{"formula": "Ga2O3 glass", "case": "reaction Ga-O + H2O → Ga-OH + H-O of one molecule with one Ga-O bond, single representative site, initially r(Ga–O) = 1.84 Å, 4 O on the attacked Ga, 3 Ga on the leaving O, angles to the bond 114°/114°, final state (FS)", "xc": "r2SCAN+rVV10", "remark": "a learned potential made the glass; other bonds change too; the attacked bond doesn't fully break", "QTAIM charge of the attacked Ga center [e]": 1.99, "Bader charge on the leaving O atom [e]": -1.31, "Bader charge of the molecule-derived O [e]": -1.32, "Bader effective charge of the H atom that undergoes transfer [e]": 0.64}